| Compound | Symmetry | Theory | Result |
|---|---|---|---|
| EuNa$_5$P$_4$Ta | Cc | DFT (r2SCAN) | mean Bader basin volume V$_{Bader}$ of Na 10.7 Å³; mean Bader basin volume V$_{Bader}$ of Eu 21.6 Å³; mean Bader basin volume V$_{Bader}$ of Ta 16.2 Å³; mean Bader basin volume V$_{Bader}$ of P 44.0 Å³ |
| Ir3In2Sn2 | C2/m | DFT (r2SCAN) | mean Bader basin volume V$_{Bader}$ of Ir 21.2 Å³; mean Bader basin volume V$_{Bader}$ of In 18.2 Å³; mean Bader basin volume V$_{Bader}$ of Sn 20.2 Å³ |
| ordered W$_{0.375}$Mo$_{0.625}$ | Pmm2 | DFT (r2SCAN) | mean Bader basin volume V$_{Bader}$ of W 16.3 Å³; mean Bader basin volume V$_{Bader}$ of Mo 15.4 Å³ |
| C49 hafnium disilicide | Cmcm | DFT (r2SCAN) | mean Bader basin volume V$_{Bader}$ of Hf 13.4 Å³; mean Bader basin volume V$_{Bader}$ of Si 17.6 Å³ |
| Fr2CdZn3F12 | R-3m | DFT (r2SCAN) | mean Bader basin volume V$_{Bader}$ of Fr 41.2 Å³; mean Bader basin volume V$_{Bader}$ of Cd 13.8 Å³; mean Bader basin volume V$_{Bader}$ of Zn 7.5 Å³; mean Bader basin volume V$_{Bader}$ of F 14.5 Å³ |
| titanium trisulphide (TiS$_3$) | Cmcm | r2SCAN+rVV10 | mean Bader basin volume V$_{Bader}$ of Ti 8.8 Å³; mean Bader basin volume V$_{Bader}$ of S 22.2 Å³ |
| Ba6PtSb2N | P21/c | r2SCAN+rVV10 | mean Bader basin volume V$_{Bader}$ of Ba 31.2 Å³; mean Bader basin volume V$_{Bader}$ of Pt 40.3 Å³; mean Bader basin volume V$_{Bader}$ of Sb 59.8 Å³; mean Bader basin volume V$_{Bader}$ of N 20.8 Å³ |
| RbLaMnWO6 | P21 | r2SCAN+U | mean Bader basin volume V$_{Bader}$ of Rb 20.7 Å³; mean Bader basin volume V$_{Bader}$ of La 17.7 Å³; mean Bader basin volume V$_{Bader}$ of Mn 9.8 Å³; mean Bader basin volume V$_{Bader}$ of W 8.5 Å³; mean Bader basin volume V$_{Bader}$ of O 12.8 Å³ |
| BeHgZr | Cmcm | DFT (r2SCAN) | mean Bader basin volume V$_{Bader}$ of Zr 15.8 Å³; mean Bader basin volume V$_{Bader}$ of Be 7.3 Å³; mean Bader basin volume V$_{Bader}$ of Hg 25.1 Å³ |
| FePW | Pnma | DFT (r2SCAN) | mean Bader basin volume V$_{Bader}$ of W 13.2 Å³; mean Bader basin volume V$_{Bader}$ of Fe 9.6 Å³; mean Bader basin volume V$_{Bader}$ of P 12.9 Å³ |
| AgGe$_{13}$PSi$_{17}$ | Pm | DFT (r2SCAN) | mean Bader basin volume V$_{Bader}$ of Ag 22.1 Å³; mean Bader basin volume V$_{Bader}$ of Ge 22.8 Å³; mean Bader basin volume V$_{Bader}$ of Si 19.8 Å³; mean Bader basin volume V$_{Bader}$ of P 23.5 Å³ |
| trichlorosulfonium tetrachloroaluminate (AlSCl$_7$) | Pc | r2SCAN+rVV10 | mean Bader basin volume V$_{Bader}$ of Al 4.5 Å³; mean Bader basin volume V$_{Bader}$ of S 14.2 Å³; mean Bader basin volume V$_{Bader}$ of Cl 31.9 Å³ |
| Ac$_3$Fe$_2$LiO$_9$ | P$\bar{3}$m1 | r2SCAN+U | mean Bader basin volume V$_{Bader}$ of Li 2.7 Å³; mean Bader basin volume V$_{Bader}$ of Fe 6.6 Å³; mean Bader basin volume V$_{Bader}$ of Ac 19.7 Å³; mean Bader basin volume V$_{Bader}$ of O 11.9 Å³ |
| Cl$_6$K$_2$V | Immm | r2SCAN+U+rVV10 | mean Bader basin volume V$_{Bader}$ of K 20.9 Å³; mean Bader basin volume V$_{Bader}$ of V 8.2 Å³; mean Bader basin volume V$_{Bader}$ of Cl 28.8 Å³ |
| Li$_3$N$_3$Np | Pm$\bar{3}$m | DFT (r2SCAN) | mean Bader basin volume V$_{Bader}$ of Li 3.5 Å³; mean Bader basin volume V$_{Bader}$ of Np 14.7 Å³; mean Bader basin volume V$_{Bader}$ of N 18.4 Å³ |
| Cu$_3$Fr$_3$Sb$_2$ | R$\bar{3}$m | r2SCAN+rVV10 | mean Bader basin volume V$_{Bader}$ of Fr 42.4 Å³; mean Bader basin volume V$_{Bader}$ of Cu 23.8 Å³; mean Bader basin volume V$_{Bader}$ of Sb 42.0 Å³ |
| CeInZn | P6$_3$/mmc | DFT (r2SCAN) | mean Bader basin volume V$_{Bader}$ of Ce 23.7 Å³; mean Bader basin volume V$_{Bader}$ of Zn 21.5 Å³; mean Bader basin volume V$_{Bader}$ of In 29.4 Å³ |
| CrHf$_2$Mg$_3$N$_6$ | C2/m | DFT (r2SCAN) | mean Bader basin volume V$_{Bader}$ of Mg 4.8 Å³; mean Bader basin volume V$_{Bader}$ of Cr 7.9 Å³; mean Bader basin volume V$_{Bader}$ of Hf 10.0 Å³; mean Bader basin volume V$_{Bader}$ of N 14.2 Å³ |
| Fe2Pd9Au | P4/mmm | DFT (r2SCAN) | mean Bader basin volume V$_{Bader}$ of Fe 10.7 Å³; mean Bader basin volume V$_{Bader}$ of Pd 15.4 Å³; mean Bader basin volume V$_{Bader}$ of Au 17.4 Å³ |
| K2Sm2IrO7 | R-3c | DFT (r2SCAN) | mean Bader basin volume V$_{Bader}$ of K 17.3 Å³; mean Bader basin volume V$_{Bader}$ of Sm 15.6 Å³; mean Bader basin volume V$_{Bader}$ of Ir 10.3 Å³; mean Bader basin volume V$_{Bader}$ of O 13.8 Å³ |
| MnN$_3$SrZr | P2$_1$/m | DFT (r2SCAN) | mean Bader basin volume V$_{Bader}$ of Sr 18.3 Å³; mean Bader basin volume V$_{Bader}$ of Mn 9.9 Å³; mean Bader basin volume V$_{Bader}$ of Zr 11.6 Å³; mean Bader basin volume V$_{Bader}$ of N 17.0 Å³ |
| IrP$_2$Ti$_6$ | P$\bar{6}$2m | DFT (r2SCAN) | mean Bader basin volume V$_{Bader}$ of Ti 11.3 Å³; mean Bader basin volume V$_{Bader}$ of Ir 26.4 Å³; mean Bader basin volume V$_{Bader}$ of P 22.3 Å³ |
| CsHF3 | P21/c | DFT (r2SCAN) | mean Bader basin volume V$_{Bader}$ of Cs 36.7 Å³; mean Bader basin volume V$_{Bader}$ of H 0.9 Å³; mean Bader basin volume V$_{Bader}$ of F 17.0 Å³ |
| Ir$_3$Ni$_2$Y | P6/mmm | DFT (r2SCAN) | mean Bader basin volume V$_{Bader}$ of Y 14.3 Å³; mean Bader basin volume V$_{Bader}$ of Ni 11.5 Å³; mean Bader basin volume V$_{Bader}$ of Ir 18.8 Å³ |
| Ca$_3$Ru$_4$Si$_4$ | I$\bar{4}$3m | DFT (r2SCAN) | mean Bader basin volume V$_{Bader}$ of Ca 13.7 Å³; mean Bader basin volume V$_{Bader}$ of Ru 22.4 Å³; mean Bader basin volume V$_{Bader}$ of Si 18.1 Å³ |
| Cu$_2$Pd$_3$Zn$_4$ | C2/m | DFT (r2SCAN) | mean Bader basin volume V$_{Bader}$ of Pd 16.7 Å³; mean Bader basin volume V$_{Bader}$ of Cu 12.2 Å³; mean Bader basin volume V$_{Bader}$ of Zn 11.8 Å³ |
| Ga$_4$In$_3$Mg$_2$ | C2/c | DFT (r2SCAN) | mean Bader basin volume V$_{Bader}$ of Mg 7.8 Å³; mean Bader basin volume V$_{Bader}$ of In 27.4 Å³; mean Bader basin volume V$_{Bader}$ of Ga 23.7 Å³ |
| V5MoSb2 | P-4m2 | DFT (r2SCAN) | mean Bader basin volume V$_{Bader}$ of V 11.8 Å³; mean Bader basin volume V$_{Bader}$ of Mo 17.5 Å³; mean Bader basin volume V$_{Bader}$ of Sb 21.8 Å³ |
| K3BAs2 | C2/c | r2SCAN+rVV10 | mean Bader basin volume V$_{Bader}$ of K 23.5 Å³; mean Bader basin volume V$_{Bader}$ of B 16.5 Å³; mean Bader basin volume V$_{Bader}$ of As 46.7 Å³ |
| Ca2PtZn4Ga3 | P-4m2 | DFT (r2SCAN) | mean Bader basin volume V$_{Bader}$ of Ca 14.2 Å³; mean Bader basin volume V$_{Bader}$ of Pt 25.6 Å³; mean Bader basin volume V$_{Bader}$ of Zn 17.5 Å³; mean Bader basin volume V$_{Bader}$ of Ga 20.9 Å³ |
| Ni$_3$SbZn$_2$ | P$\bar{3}$m1 | DFT (r2SCAN) | mean Bader basin volume V$_{Bader}$ of Ni 12.2 Å³; mean Bader basin volume V$_{Bader}$ of Zn 11.6 Å³; mean Bader basin volume V$_{Bader}$ of Sb 17.8 Å³ |
| shirokshinite (F$_2$KMg$_2$NaO$_{10}$Si$_4$) | - | DFT (r2SCAN) | mean Bader basin volume V$_{Bader}$ of K 20.8 Å³; mean Bader basin volume V$_{Bader}$ of Na 6.9 Å³; mean Bader basin volume V$_{Bader}$ of Mg 4.4 Å³; mean Bader basin volume V$_{Bader}$ of Si 2.8 Å³; mean Bader basin volume V$_{Bader}$ of O 16.2 Å³; mean Bader basin volume V$_{Bader}$ of F 15.5 Å³ |